Calculated properties

With r²SCAN+SOC, we obtain for SnPd2Y(10-10) [P6_3/mmc] (11.8 Å film) an E_surf of 1.51 J m-2. Calculations on BiNiZr [Cmcm] with r²SCAN+rVV10 yield an atomic volume of 22.0 Å³ per atom. With BLYP, we obtain for InRhNbLi [F-43m] a calculated band gap of 0.46 eV. With r2SCAN, we obtain for Mo2WTa(010) [Imm2] (9.0 Å film) an E_surf of 3.12 J m-2. Calculations on a neutral Ag-site vacancy in AgNiMg2 [Fm-3m] (32-atom cell) with r2SCAN yield an average displacement of first-nearest-neighbor atoms away from the defect site of -0.111 Å and a displacement d_max of the most displaced host atom of 0.111 Å. With HSE06, we obtain for CdSn4Te5 [I4] (remark: doubtful: it includes the strain energy of another functional's geometry) a formation enthalpy of -0.29 eV/atom. With r2SCAN, we obtain for Ti4MnTe4 [I4/m] a magnetic moment of 0.17 μB per atom. Calculations on Ir incorporated on the Pt sublattice in AlPtLa [Pnma] (1 in 8) with r²SCAN+SOC (remark: doubtful: it includes the strain energy of another functional's geometry) yield a substitution energy of 0.58 eV. Calculations on Mn2CaSb2(11-20) [P-3m1] (8.3 Å film) with PBEsol (remark: not the ground state) yield an E_surf of 0.72 J m-2. With LDA, we obtain for a neutral Pt vacancy (next to 3 Ge, 4 Pt and 2 Si) in Pt6Ge3Si [C2/m] (30-atom cell) a density of states within about 0.4 eV of the Fermi energy of 0.358 states/eV per atom. Calculations on a neutral Ta-site vacancy (next to 7 Pt, 1 Rh and 4 Ta) in Pt5RhTa6 [Immm] (36-atom cell) with r2SCAN yield a density of states within about 0.4 eV of the Fermi energy of 0.615 states/eV per atom. With MACE-MPA-0 (machine-learned potential), we obtain for Sn incorporated on the Al sublattice in AlHfC2 [P4/mmm] (1 in 8) a substitution energy of 1.43 eV. Calculations on InPd2S3 [P-3m1] with r2SCAN yield an a-axis lattice constant of 7.187 Å and a c lattice constant of 5.099 Å. Calculations on AgLaCaTe3(001) [P2_1/m] (9.5 Å film) with MACE-MPA-0+D3(BJ) (machine-learned potential) yield an E_surf of 0.43 J m-2. Calculations on In2Al2PAs3 [P-4m2] with DD-RSH-CAM yield a calculated widest band gap in the vicinity of the Fermi level of 1.708 eV and a calculated energy gap between occupied and unoccupied states of 1.708 eV. With HSE06, we obtain for a neutral Ta-site vacancy (14-fold site) in CuRu4Ta3 [Pmmm] (32-atom cell, from the pure elements) (remark: doubtful: it includes the strain energy of another functional's geometry) a defect formation energy of 3.80 eV.